According to r2SCAN+U+rVV10 shifted to the HSE06 gap, MgMn2Br6 (space group C2/m, monoclinic) has an onset of direct absorption at 1 per μm of 5.10 eV, a calculated onset above band gap of 0.79 eV, an onset of direct absorption at 10 per μm of 5.69 eV, a direct absorption at 589 nm of 0.00 per μm and an efficiency of an ideal solar cell 0.5 μm thick by direct absorption of 0.0 %.

At the r2SCAN+rVV10 shifted to the HSE06 gap level, K2ReBr5Cl (space group I4mm) shows an onset of direct absorption at 1 per μm of 3.08 eV, a calculated onset above band gap of 0.52 eV, an onset of direct absorption at 10 per μm of 3.14 eV, a direct absorption at 589 nm of 0.00 per μm and an efficiency of an ideal solar cell 0.5 μm thick by direct absorption of 2.9 %.

According to r2SCAN shifted to the HSE06 gap, PrVO4 (space group P21/c, monoclinic) (remark: 4f levels left out) has an onset of direct absorption at 1 per μm of 5.18 eV, a calculated onset above band gap of 0.09 eV, an onset of direct absorption at 10 per μm of 5.43 eV, a direct absorption at 589 nm of 0.00 per μm and an efficiency of an ideal solar cell 0.5 μm thick by direct absorption of 0.0 %.

According to r2SCAN+rVV10 shifted to the HSE06 gap, Na2MnSe2 (space group Ibam, orthorhombic) has an onset of direct absorption at 1 per μm of 3.20 eV, a calculated onset above band gap of 0.19 eV, an onset of direct absorption at 10 per μm of 3.42 eV, a direct absorption at 589 nm of 0.00 per μm and an efficiency of an ideal solar cell 0.5 μm thick by direct absorption of 2.6 %.